Simulation summary

| Formula | Symmetry | Case | Method | Remark | Workfunction [eV] | measured |
|---|---|---|---|---|---|---|
| Au-Ag-In compound AuAg2In | P-3m1 | (11-20)-oriented surface, d_slab = 9.1 Å | HSEsol | - | 4.30 | - |
| Ti-Nb-Pt compound Ti4Nb3Pt2 | P-3m1 | (10-10)-oriented surface, d_slab = 7.7 Å | r2SCAN | - | 3.86 | - |
| orthorhombic PtSi | Pnma | (110) surface, 9.1 Å film | GAM | - | 4.68 | PtSi (Pnma): work function = 5.4 eV (300 K) |
| AgCrTe2 (silver chromium telluride) | R-3m | (11-20)-oriented surface, d_slab = 5.9 Å | r2SCAN | - | 5.04 | - |
| Sc-Ru-Bi compound ScRu2Bi | - | (110) slab, thickness: approx. 9 Å | PBEsol | - | 4.08 | - |
| Pt-Au-Cu compound Pt2Au2Cu3 | P-1 | (100)-oriented surface, d_slab = 8.1 Å | r2SCAN | - | 4.99 | - |
| Ti2TaGe (titanium tantalum germanide) | P4/mmm | (110)-oriented surface, d_slab = 11.7 Å | r²SCAN+SOC | - | 4.55 | - |
| MgZnBi | C2/m | sheet, 1 layer | HSE06+D3(BJ) | doubtful | 4.16 | - |
| Cd4SSe3 | C2/m | (010) surface, 5.9 Å film | r²SCAN+SOC | - | 5.02 | - |
| LaYAl2 | P4/mmm | (110) surface, 15.5 Å film | HSE06 | - | 3.02 | - |
| Fe-Ir-Zn compound FeIr4Zn | P4/mmm | (101)-oriented surface, d_slab = 10.5 Å | r2SCAN | not the ground state; doubtful | 4.85 | - |
| V2Sn | I4/mmm | (100) surface, 8.1 Å film | mBEEF | - | 3.90 | - |